Calculated properties

Q: What does HSE06 give for Li on Ga's site next to Mg on Ga's site in wurtzite GaN (P63mc) (charge -1, spin 1, about Cs symmetry, nucleus: Ga with 4 N at 1.95 Å, 5.99 Å from the atom with the most spin)?
A: The nuclear quadrupole coupling constant (NQCC) of gallium-69 is 0.38 MHz, the site spin magnetisation (Voronoi-cell integration) is -0.002 electrons, the s contribution to the site's PAW-sphere spin magnetisation is -0.001 electrons and the p-projected spin magnetization within the atom's PAW sphere is -0.001 electrons.